Task: estimate the PET-MAD-S 1.6 (machine-learned potential) result for Y2La4Pd3Pt3 (I4/mmm).
Answer: Voigt–Reuss–Hill shear modulus 16.96 GPa, VRH Young's modulus 47.79 GPa, C11 112.3 GPa, C12 82.87 GPa, C13 67.19 GPa and C33 127.4 GPa

Task: estimate the DFT-HSE06 result for Al5AsSb4 (R3m) (at a pressure of 1.5 GPa).
Answer: computed E_g (direct) 1.132 eV

Q: What does DFT-r2SCAN give for Ga2In3AsSb4 (R3m) (remark: without LO-TO splitting)?
A: The highest-frequency Γ mode without LO–TO splitting is 243 1/cm.

Q: What does DFT-r2SCAN give for Al2Pd4TiSc (P4/mmm)?
A: The volumetric mass density is 7.688 g/cm3, the average nearest-neighbor distance is 2.696 Å, the unit-cell parameter a is 4.431 Å, the c-axis length is 6.297 Å and the ⟨d⟩ from the Pd site to its 14 NNs is 2.899 Å.